Compound & Symmetry & Functional & Density [g/cm^3] & ΔE vs. competing phases [meV atom⁻¹] & Cohesive energy [eV atom⁻¹] \\
\hline
Hg₂BaCs₂F₄ & C2/m & r2SCAN+rVV10 & 5.90 & 177 & 3.49 \\